Computed values

| formula | symmetry | functional | E_form [eV/atom] | measured |
|---|---|---|---|---|
| cubic Na2Te | Fm-3m, no. 225 | PET-OMat-S (machine-learned potential) | -0.95 | formation enthalpy -84 kcal/mol (298 K) |